{"compound": "VTe2H", "space_group": "R3m", "system": "neutral H vacancy, 28-atom cell, from the pure elements", "method": "rVV10", "ΔEf [eV]": -0.1}
{"compound": "Hf₂Sn₂S₅Se₃", "space_group": "P3m1, #156", "system": "neutral interstitial Hf, 48-atom cell, from the pure elements", "method": "PBEsol", "remark": "doubtful: it includes the strain energy of another functional's geometry", "ΔEf [eV]": -1.3}
{"compound": "Sr₂TaNbO₆", "space_group": "P4/mmm, #123", "system": "neutral Ta vacancy defect, 40-atom cell, from the pure elements", "method": "HSE06", "remark": "doubtful: it includes the strain energy of another functional's geometry", "ΔEf [eV]": 0.6}
{"compound": "Mg₄RhPd₂Ag", "space_group": "R-3m, #166", "system": "neutral antisite Ag on the Pd sublattice, 32-atom cell, from the pure elements", "method": "LDA", "remark": "doubtful: it includes the strain energy of another functional's geometry", "ΔEf [eV]": 0.9}